First-principles data

[r²SCAN+rVV10] a single Cu adatom on Ta(110) with Ge in a quarter of its top layer (remark: this method missed its lab check on metal adatoms; a lower site may have been missed; the clean slab's structure differs between functionals; the added element's arrangement is assumed; one such structure, met by chance): adsorption energy from the free atom, once it has entered or rearranged the surface = -4.007 eV
[RPBE//r²SCAN+rVV10] bare bixbyite In2O3(111), etch step *OH + *OH → *O + H2O(g) (H2O forming from OH and a neighbouring OH; once the site has reacted with 2 HCl), 1.78 nm² cell (remark: not checked against measurements; the initial surface may have a lower form; the product is barely a minimum): reaction energy with the products still on the surface, before desorption = 1.32 eV
[r²SCAN+rVV10//rev-vdW-DF2] surface reaction Si3H8(ads) → SiH3SiHSiH3(ads) + H(ads) on Ni/Si-terminated NiSi(111) initially covered with 6.9 Cl adatoms per nm², surface cell area 1.16 nm² (remark: the same calculation in rev-vdW-DF2 missed its lab check on clean surfaces' barriers; an adsorbed state may be short-lived; no saddle was found on the path): forward barrier on the proposed reaction coordinate, measured from the adsorbed reactant = 0.93 eV
[r²SCAN molecular dynamics] reconstructed a-SiO2 surface with OH, further modified with 2.8 HCl per nm², recoil ejection of Cl from the surface, kick along the outward normal to the Cl atom, which has no covalent bonds to the surface and lies 0.25 Å below the highest atom, 1.45 nm² cell at 0 K, one trajectory after a recoil of 1.915 eV, the departing fragment being the kicked atoms with any ligands that hung on them, less any that have broken away (remark: may be off, as the trajectory didn't conserve energy well; a learned potential made the glass): elevation gain of the departing fragment at 16.3 fs = 0.51 Å, elevation gain of the departing fragment at 34.3 fs = 1.02 Å, elevation gain of the departing fragment at 55.3 fs = 1.50 Å, elevation gain of the departing fragment at 88.3 fs = 2.01 Å, elevation gain of the departing fragment at 119.8 fs = 2.52 Å, elevation gain of the departing fragment at 149.8 fs = 3.01 Å
[r²SCAN+rVV10//rev-vdW-DF2] the reaction HCOOH* → HCOO* + H* on Rh(111) precovered with 2.5 Me-amd per nm², 1.57 nm² cell, Me-amd: N,N'-dimethylacetamidinate (remark: the same calculation in rev-vdW-DF2 missed its lab check on clean surfaces' barriers; any barrier to entering the layer is left out; the slab's lower magnetic state isn't used): apparent activation energy relative to the gas-phase reactant = -0.65 eV
[hybrid DFT (HSE06)] Zn4SeS3 [P-43m], C on Se's site, an ordered alloy (remark: a further charge may be stable; a charge may not be stable): highest stable defect charge state = 4 e
[r²SCAN+rVV10] amorphous Si3N4 substrate covered with NH2 at 4.3 per nm² and NH at 4.3 per nm², etch step (*N)2(*NH)Si(NH2) + HF(g) + HF(g) → (*N)2SiF(NH2)···*NH2 + HF(g) (HF adding across the Si-N back bond (to *NH), with a second HF as the proton's relay), reactive Si, pre-reaction Si–N bond lengths 1.71, 1.71, 1.81, 1.85 Å, 1.16 nm² supercell (remark: not checked against measurements; its edge-sharing tetrahedra may be unusually reactive; one patch of a glass that a learned potential made; one site of one small amorphous model; other bonds change too; the surface is metastable, as it has a lower form): energy of reaction for infinitely separated reactants and products = -2.89 eV, adsorbed product complex energy with respect to the isolated reactants = -3.33 eV, energy required to desorb the volatile reaction product = 0.43 eV
[transition-state theory with Eckart tunneling on PBE0-D3(BJ)//ωB97X-D3(BJ)] gas-phase silylation Co(acac)2 + SiHCl3 = Co(SiCl3)(acac) + Hacac, Hacac: acetylacetone (enol), acac: acetylacetonate (remark: not checked against measurements): log10 of the high-pressure-limit rate constant (cm³ molecule⁻¹ s⁻¹) at 100 °C = -31.2, log10 of the high-pressure-limit rate constant (cm³ molecule⁻¹ s⁻¹) at 200 °C = -27.8, log10 of the high-pressure-limit rate constant (cm³ molecule⁻¹ s⁻¹) at 300 °C = -25.5, log10 of the high-pressure-limit rate constant (cm³ molecule⁻¹ s⁻¹) at 400 °C = -23.9
[RPBE on r²SCAN geometries] Si(100)-(2×1), with one H on each dimer atom, one impact of a neutral 5 eV H atom, incident along the normal, aimed at a point 0.1 Å from the highest Si atom, on a line that passes 0.58 Å from H 1.4 Å above the top and 0.10 Å from Si at the top, slab at 0 K, at the moment of the greatest force on the projectile (remark: not checked against measurements; one trajectory, not a mean): potential energy referenced to the undisturbed surface and a distant projectile = 2.71 eV
[LAK on r²SCAN geometries] amorphous In-Ga-O with In:Ga = 1:5, O atom (bonded to 3 Ga at 1.82 to 1.91 Å), pristine, quenched model 7 (remark: such values missed their lab check; a learned potential made the glass): ¹⁷O C_Q = 4.28 MHz
[r²SCAN+rVV10] TiC/o-ZrO2/TiC stack in short circuit ((001)-oriented Pca2_1 film, C-terminated (111) electrodes), 8 cation planes thick, rock-salt TiC strained to fit the film, single domain, polarization counted from cubic fluorite, polarity named as it started, at the interface that the polarization points away from (remark: not checked against measurements; the film didn't stay uniform, so its phase and any polarization are only the starting ones; an electrode reconstructed; an interface reacted; the film reconstructed here): area-normalised count of contacts from film zirconium to electrode carbon = 17.5 per nm², minimum distance between Zr in the film and C in the electrode = 2.29 Å, ⟨d⟩ of Zr(film)–C(electrode) contacts = 2.57 Å, area-normalised count of contacts from film zirconium to electrode titanium = 15.0 per nm², minimum distance between Zr in the film and Ti in the electrode = 3.56 Å, ⟨d⟩ of Zr(film)–Ti(electrode) contacts = 3.76 Å
[DFT-PBEsol] adsorbate-free Mo(110), band of the rock of CH3 bonded to three Mo (the higher in wavenumber of 2 such; one mode per cell) at the reacting site after the step AlMe3 → AlMe2* + Me*, cell area 1.1 nm² (remark: such values missed their lab check in r2SCAN+rVV10; the product may have lower forms): harmonic vibrational wavenumber ν̃ = 578 cm^-1